compound; case; theory; remark; IE shift vs. bare film (from bulk E_v, avg. of both faces) [eV]
freestanding Hf0.5Zr0.5O2 membrane with (100) faces and 6 cation layers, derived from the antipolar orthorhombic Pbca polymorph; indices defined for lattice constants 10.0, 5.2, 5.1 Å, hafnium and zirconium occupying alternate planes, double-sided adsorption with 1 NH3 per side in a 27 Å² cell; one-shot HSE06 on r2SCAN+rVV10 orbitals and geometries; "not checked against measurements; the bare film is only metastable; sensitive to the arrangement of H"; -2.06
a free-standing (010) film of 6 cation layers cut from antipolar orthorhombic (Pbca) ZrO2; indexed on a 10.1 × 5.3 × 5.1 Å cell, with 5 H2O taken up on each face per 51 Å² cell; r2SCAN+rVV10; "not checked against measurements; the bare film is only metastable; some molecules are loosely bound and turn easily; sensitive to the arrangement of H"; -2.30